Computed values

formula; symmetry; method; result
monoclinic RaSi₂O₅; C2/c; r2SCAN, averaged at 300 K, over all directions; direction-averaged hole mass 12.38 m_e
tetragonal NiGa₅; I4/mcm; r²SCAN; "twice the first moment of the Eliashberg function α²F(ω) in r2SCAN 86 meV²; logarithmic average phonon frequency ω_log in r2SCAN 13.3 meV"